unpassivated clean GaSb(110) surface, reaction As2(g) → As2* (adsorption of a growth species), 1.58 nm² surface cell
functional: r2SCAN+rVV10
remark: not checked against measurements; includes a rearrangement of the surface
adsorbate binding energy E_b (negative if bound): -1.57 eV

the reaction Ru(EtCp)(dmpd)* → Ru(dmpd)* + (EtCp)* on Ru(0001) precovered with 7.5 CO per nm², 1.59 nm² cell, dmpd: 2,4-dimethylpentadienyl
functional: optB88-vdW//rev-vdW-DF2
remark: the same calculation in rev-vdW-DF2 missed its lab check on clean surfaces' barriers; a lower path may have been missed; any barrier to entering the layer is left out; the saddle is mainly another motion than the bond's breaking
transition-state energy relative to the gas-phase reactant: -0.89 eV

initially clean SrO-ended tetragonal SrTiO3(001) slab in which 0.8 O nm⁻² have each been replaced by 2 Br, removal of one surface atom as SrBr2(g), 1.21 nm² surface cell
functional: rev-vdW-DF2//r2SCAN+rVV10
remark: not checked against measurements; an upper bound
removal energy of the most easily removed site found, with surface species providing any ligands: 5.68 eV

β-Si3N4(0001) with 6.0 NH2 and 6.0 NH per nm², band of the twist of NH2 bonded to Hf and Si (the higher in wavenumber of 2 such; one mode per cell) at the reacting site after the step N-H* + N-HfCl3* → (N)2HfCl2* + HCl (earlier: HfCl4 binds at N-H and loses Cl as HCl), 1.5 nm² cell
functional: r2SCAN+rVV10
remark: not checked against measurements; the product may have lower forms
integrated IR absorption intensity per cell, polarised along the surface normal: 7.7 km/mol

thermal ALD of Ni on Ni(111) from Ni(CH2CHCH2)Cp, then NH3, then H2, doses: 10 Pa for 2 s then 100 Pa for 10 s then 100 Pa for 10 s, with 5 s purges
functional: a mean-field microkinetic model on rev-vdW-DF2 (worse than guessing on published processes)
remark: this model missed its lab check; the model has no sink for the precursor's carbon, so any that stays limits growth; no growth of Ni, with solid C favoured; that may be false, as this functional puts deposition too far uphill
net GPC (Ni, 100 °C): 0.086 atoms/nm²

amorphous ternary oxide containing indium and zinc in a mole ratio of 1 to 3, O atom (bonded to 1 In and 3 Zn; 3.10 Å from the defect) at interstitial H (charge +1; as a hydroxyl; nearest metals Zn at 2.3 Å, Zn at 2.4 Å, Zn at 2.5 Å, Zn at 2.8 Å and In at 3.3 Å)
functional: LAK on r2SCAN geometries
remark: such values missed their lab check; a learned potential made the glass; includes a lasting rearrangement of the glass
C_Q(¹⁷O): 2.18 MHz

polar orthorhombic (Pca21) Hf0.25Zr0.75O2 with Ti on 3.12% of the cation sites, stress-free, Zr24Hf7TiO64 SQS supercell, one configuration
functional: DFT-HSE06
remark: not checked against measurements
B_VRH: 193 GPa
G_H: 107 GPa

N5Ta4 [I4/m], C_i diffusion, on the way C takes a site of N and pushes that atom out, at the highest saddle for diffusion in three dimensions, C next to 2 N
functional: DFT-r2SCAN
remark: rough, from a coarse k-mesh
relaxation volume ΔV_rel: 13.4 Å3

diffusion of the Ti self-interstitial along the coincidence interface of C54 TiSi2(001) with N-terminated wurtzite AlN(000-1), surface meshes matched 4:9, azimuthal rotation 0.1°, epitaxial strains in AlN of 2.5% and 1.9%, Miller indices for a < b < c
functional: DFT-PBEsol
remark: the same calculation in r2SCAN missed its lab check; an idealized interface; the defect's lowest form includes an antisite, and might come apart
ΔE_seg (reference: same defect in bulk TiSi2, negative = segregation favored): -3.07 eV

wurtzite ZnO [P63mc], Sn on Zn's site next to a vacancy of Zn, in its lowest form at each charge
functional: DFT-HSE06
remark: not checked against measurements
(+/0) thermodynamic transition level above the valence band edge: 0.52 eV

Si DB with 3 O back-bonds near a nitrided SiO2/Si0.75Ge0.25(110) interface (Si0.75Ge0.25 strained to Si), 6.1 Å into the amorphous SiO2 from interface 1, total charge +1, reaction: Si-H + H on an anion → bare Si + H2
functional: HISS + transition-state theory with a kT/h prefactor
remark: one path at one site in one model; the same calculation in HSE06 missed its lab check
log10 of the forward rate constant (s⁻¹) from the ZPE-corrected barrier at 125 °C: 6.5
log10 of the forward rate constant (s⁻¹) from the ZPE-corrected barrier at 400 °C: 9.3
log10 k_−1 (k_−1 in s⁻¹, reverse step, ZPE-corrected) at 125 °C: 10.3
log10 k_−1 (k_−1 in s⁻¹, reverse step, ZPE-corrected) at 400 °C: 11.6

the reaction AlH(CH3)2* → Al(CH3)2* + H* on Al/Co-terminated CoAl(110) precovered with 6.6 CO per nm², 0.91 nm² cell
functional: RPBE//rev-vdW-DF2
remark: only an estimate, as no saddle converged
forward activation barrier from the adsorbed reactant: 0.23 eV
reverse barrier height, E_b,rev, from products at infinite separation on the surface: 0.85 eV
transition-state energy relative to the gas-phase reactant: -0.44 eV
transition-state energy relative to that on the clean surface, both referenced to the gas phase: 1.36 eV